Simulation summary

Ta<sub>2</sub>WMoCo<sub>8</sub> (space group P3m1, trigonal) by PBEsol -> magnetic moment 0.06 μ_B/atom
γ′-Ni3Al (space group Pm-3m) by HSE12s -> magnetic moment 0.34 μ_B/atom [observed: saturation moment per atom = 0.0563 μB (magnetization measurement)]
C<sub>5</sub>H<sub>5</sub>FBrN (space group P2<sub>1</sub>/m, monoclinic) by r²SCAN+D4 -> calculated lowest direct bandgap 2.789 eV
TaMn<sub>2</sub>AlB<sub>4</sub> (space group Pmmm, orthorhombic) by PBEsol -> magnetic moment 0.22 μ_B/atom
C15 ScNi<sub>2</sub>, at 2.5 GPa by r2SCAN -> lattice constant a 6.819 Å, volumetric mass density 6.801 g/cc, mean nearest-neighbour distance 2.550 Å, smallest first-neighbour distance of nickel 2.411 Å, longest Ni bond length in the first coordination shell 2.411 Å, volumetric strain -1.562 % [observed: ScNi2 (C15 Cu2Mg type, Fd-3m) at ambient pressure: a = 6.926 Å]
Ca3Al3Sn2TaO14 (space group P321) by PBEsol -> direction-averaged hole mass m<sub>h</sub> (harmonic mean) 2.494 mₑ
Mg2LaTaO6 (space group R-3), +3% uniaxial strain along [11-20] by PET-MAD-S 1.6 (machine-learned potential) -> strain energy E<sub>s</sub> 7.737 meV atom⁻¹, longitudinal stress in uniaxial tension (+) or compression (−) 6.512 GPa
Ba<sub>2</sub>MgN<sub>6</sub>Ge<sub>6</sub>O<sub>6</sub> (space group R-3, rhombohedral) by HSE06 -> volumetric mass density 4.719 g/cc, mean nearest-neighbour distance 1.857 Å, lattice constant a 8.211 Å, unit cell dimension c 16.54 Å, average nearest-neighbor distance at the 3-coordinate Ge site 1.797 Å